compound; space group; method; result
gallium aluminum telluride GaAlTe2; P-6m2, No. 187; r²SCAN+rVV10; "gallium electric field gradient (V_zz) -7.85 ×10²¹ V/m²; asymmetry parameter of the electric field gradient at Ga 0.00; magnitude of e²qQ/h at the Ga site 32.5 MHz; highest NQR transition frequency for Ga 16.2 MHz; aluminum electric field gradient (V_zz) -3.36 ×10²¹ V/m²; asymmetry parameter of the electric field gradient at Al 0.00"
rubidium lead zinc selenide Rb2PbZn2Se4; C2/m, No. 12; r²SCAN+rVV10; "rubidium electric field gradient (V_zz) -1.53 ×10²¹ V/m²; asymmetry parameter of the electric field gradient at Rb 0.46; magnitude of e²qQ/h at the Rb site 4.93 MHz; highest NQR transition frequency for Rb 2.55 MHz; lead electric field gradient (V_zz) 28.6 ×10²¹ V/m²; asymmetry parameter of the electric field gradient at Pb 0.04"